CH3CH* → CH3* + CH* on Rh(100)
functional: RPBE//rev-vdW-DF2
remark: not checked against measurements
ΔE of reaction with adsorbates at infinite separation: -0.34 eV